InSbTe3 in R3m, nanosheet, 1 layer by PBEsol+D3(BJ) (remark: doubtful) -> electron affinity 4.60 eV
alpha-MgCl2 in R-3m, nanosheet, 2 layers by PBEsol+D3 -> electron affinity 2.54 eV
MgSiO3 ilmenite(0001) surface, 18.3 Å film by GGA-PBE -> electron affinity 1.05 eV
CuAlTe2 in I-42d, (110) surface, 4.3 Å film by PBEsol+D3 -> electron affinity 3.66 eV